Calculated properties

In6SbPTe4 [C2/m]; SevenNet-l3i5 (machine-learned potential); formation energy -0.21 eV per atom
Cu2AlTlSe4 [I-4]; vdW-DF3-opt1 (remark: doubtful: it includes the strain energy of another functional's geometry); formation energy -0.39 eV per atom
Ca2Cu3Ga [Cm]; PET-OMat-S (machine-learned potential); formation energy -0.24 eV per atom
YNb3Al8 [R3m]; MACE-MPA-0 (machine-learned potential); formation energy -0.34 eV per atom
Ge5S3Se2 [R-3m]; AM05 (remark: doubtful: it includes the strain energy of another functional's geometry); formation energy -0.19 eV per atom
GdZnAsO [R-3m]; DFT (PBEsol); formation energy -1.84 eV per atom
RuGe2Al6 [P-62m]; r²SCAN+SOC; formation energy -0.18 eV per atom
Sr4AsSbBr2 [P2/m]; HSE06 hybrid DFT; formation energy -1.69 eV per atom